Computed values

1. InGa3As4 [Pm], Al substituting for Ga (site 1 of 3), 1 in 12: r²SCAN lattice constant a 6.714 angstrom, lattice constant b 4.066 angstrom, lattice parameter c 7.070 angstrom, average of the 4 shortest interatomic distances from the doping site 2.472 angstrom, change in cell volume per atom 0.012 %